Calculated properties

HfPd9Bi2 (space group P4/mmm), neutral interstitial N, 24-site supercell; r²SCAN+rVV10; DOS within ~0.4 eV of EF 0.455 states/eV per atom
ordered ScZr0.75Ti0.25Co2 (space group Pm-3m); GGA-PBEsol; calculated E_gap 0.00 eV
Co8Fe5RuNi2 (space group Fmm2); SevenNet-l3i5 (machine-learned potential); cell volume per atom 11.1 Å^3/atom
Zr3Se2 (space group I4/mmm), C substitutional on Se, 6.25% C doping; r²SCAN; DOS within ~0.4 eV of EF 0.480 states/eV per atom
ScInS3 (space group Cmc2_1), sheet, layer count 1; TM (remark: doubtful); me* 0.81 m₀
K2Sn2S5 (space group C2/c), Se substitutional on S (site 1 of 3), 1-in-20 replacement; LDA; calculated largest gap near EF 1.349 eV; calculated energy separation between the highest filled and lowest empty states 1.349 eV; vs measured: undoped K2Sn2S5 (monoclinic, C2/c): band gap 2.36 eV
MoIr2Al8 (space group Immm), neutral Al-on-Ir antisite defect, 44-site supercell; mTASK; DOS within ~0.4 eV of EF 0.269 states/eV per atom
LaPdGaAl (space group R3m); r²SCAN; a 4.272 Å; c-axis lattice parameter 16.53 Å; volumetric mass density 6.522 g/cm³; mean nearest-neighbour distance 2.709 Å; minimum nearest-neighbour distance 2.530 Å